DFT results

DFT (r2SCAN) run on Cu5Ga2Al3O10 (space group R-3m, #166) finished: electronic permittivity = 5.34, lowest optical vibration at Γ = 29 cm⁻¹, highest vibration at Γ, with the longitudinal shift = 858 cm⁻¹, mean frequency of the polar vibrations = 470 cm⁻¹
DFT (r2SCAN) run on Li4Cu2NbVS8(110) surface (space group P-4m2, #115) (remark: may be polar) finished: surface energy = 0.48 J/m²
DFT (r2SCAN) run on Ti4VC4 (space group C2/m) finished: shear modulus = 158 GPa, Young's modulus = 382 GPa
DFT (r2SCAN) run on Y3Zn2Al2Si4P (space group R3m, #160) finished: bulk modulus = 84 GPa